With transition-state theory with Eckart tunneling on PW6B95-D3(BJ)//ωB97X-D3(BJ), we obtain for Rh(Me-amd)(CO)₂ + HCOOH → Rh(HCOO)(CO)₂ + HMe-amd (gas phase) (HMe-amd: N,N'-dimethylacetamidine, Me-amd: N,N'-dimethylacetamidinate) (remark: the same calculation in ωB97M-V missed its lab check on rates; overstated, as the saddle lies below the reactants) a log10 of the bimolecular rate constant in cm³/(molecule·s) at 200 °C (high-pressure limit) of -16.9.

With transition-state theory with Eckart tunneling on ωB97M-V//ωB97X-D3(BJ), we obtain for the homogeneous gas-phase protolytic reaction between Ta(CH₃)₃Cl₂ and HCOOH producing Ta(HCOO)(CH₃)₃Cl and HCl (remark: this method missed its lab check on rates) a log10 of the bimolecular rate constant in cm³/(molecule·s) at 100 °C (high-pressure limit) of -15.4, a log10 of the bimolecular rate constant in cm³/(molecule·s) at 200 °C (high-pressure limit) of -15.3, a log10 of the bimolecular rate constant in cm³/(molecule·s) at 300 °C (high-pressure limit) of -15.2 and a log10 of the bimolecular rate constant in cm³/(molecule·s) at 400 °C (high-pressure limit) of -15.1.

Calculations on the gas-phase ligand exchange Cu(acac)2 + SiH(CH3)3 → CuH(acac) + Si(CH3)3(OC(CH3)(CHC(CH3)(O))) (acac: acetylacetonate) with transition-state theory with Eckart tunneling on ωB97M-V//ωB97X-D3(BJ) (remark: not checked against measurements) yield a log10 of the bimolecular rate constant in cm³/(molecule·s) at 100 °C (high-pressure limit) of -27.9, a log10 of the bimolecular rate constant in cm³/(molecule·s) at 200 °C (high-pressure limit) of -25.2, a log10 of the bimolecular rate constant in cm³/(molecule·s) at 300 °C (high-pressure limit) of -23.5 and a log10 of the bimolecular rate constant in cm³/(molecule·s) at 400 °C (high-pressure limit) of -22.3.

With transition-state theory with Eckart tunneling on CCSD(T)//ωB97X-D3(BJ), we obtain for the ligand-exchange pathway from AlH₂Cl + SiH₄ to AlH₃ + SiH₃Cl in the gas phase (remark: not checked against measurements) a log10 of the bimolecular rate constant in cm³/(molecule·s) at 100 °C (high-pressure limit) of -24.8, a log10 of the bimolecular rate constant in cm³/(molecule·s) at 200 °C (high-pressure limit) of -22.2, a log10 of the bimolecular rate constant in cm³/(molecule·s) at 300 °C (high-pressure limit) of -20.5 and a log10 of the bimolecular rate constant in cm³/(molecule·s) at 400 °C (high-pressure limit) of -19.2.

With transition-state theory with Eckart tunneling on PW6B95-D3(BJ)//ωB97X-D3(BJ), we obtain for the gas-phase protolysis TaH3Cp2 + PH3 → TaH3(PH2)Cp + CpH (remark: the same calculation in ωB97M-V missed its lab check on rates) a log10 of the bimolecular rate constant in cm³/(molecule·s) at 100 °C (high-pressure limit) of -45.5, a log10 of the bimolecular rate constant in cm³/(molecule·s) at 200 °C (high-pressure limit) of -38.6, a log10 of the bimolecular rate constant in cm³/(molecule·s) at 300 °C (high-pressure limit) of -34.1 and a log10 of the bimolecular rate constant in cm³/(molecule·s) at 400 °C (high-pressure limit) of -30.9.

With transition-state theory with Eckart tunneling on PW6B95-D3(BJ)//ωB97X-D3(BJ), we obtain for the gas-phase silylation reaction Ta(N(CH₃)₂)5 + SiH₂Cl₂ → Ta(N(CH₃)₂)4(SiHCl₂) + HN(CH₃)₂ (remark: not checked against measurements) a log10 of the bimolecular rate constant in cm³/(molecule·s) at 100 °C (high-pressure limit) of -26.1, a log10 of the bimolecular rate constant in cm³/(molecule·s) at 200 °C (high-pressure limit) of -24.1, a log10 of the bimolecular rate constant in cm³/(molecule·s) at 300 °C (high-pressure limit) of -22.7 and a log10 of the bimolecular rate constant in cm³/(molecule·s) at 400 °C (high-pressure limit) of -21.7.

Calculations on SnCl₂ + SiH₂Cl₂ → Sn(SiHCl₂)Cl + HCl (silylation, gas phase) with transition-state theory with Eckart tunneling on PBE0-D3(BJ)//ωB97X-D3(BJ) (remark: not checked against measurements) yield a log10 of the bimolecular rate constant in cm³/(molecule·s) at 100 °C (high-pressure limit) of -30.5, a log10 of the bimolecular rate constant in cm³/(molecule·s) at 200 °C (high-pressure limit) of -27.1, a log10 of the bimolecular rate constant in cm³/(molecule·s) at 300 °C (high-pressure limit) of -24.9 and a log10 of the bimolecular rate constant in cm³/(molecule·s) at 400 °C (high-pressure limit) of -23.3.

Calculations on the ligand-exchange pathway from Ta(CH₃)₃I₂ + Al(CH₃)₃ to Ta(CH₃)₄I + Al(CH₃)₂I in the gas phase with transition-state theory with Eckart tunneling on PBE0-D3(BJ)//ωB97X-D3(BJ) (remark: not checked against measurements; a lower saddle may exist; overstated, as the saddle lies below the reactants) yield a log10 of the bimolecular rate constant in cm³/(molecule·s) at 100 °C (high-pressure limit) of -14.4, a log10 of the bimolecular rate constant in cm³/(molecule·s) at 200 °C (high-pressure limit) of -14.5, a log10 of the bimolecular rate constant in cm³/(molecule·s) at 300 °C (high-pressure limit) of -14.6 and a log10 of the bimolecular rate constant in cm³/(molecule·s) at 400 °C (high-pressure limit) of -14.6.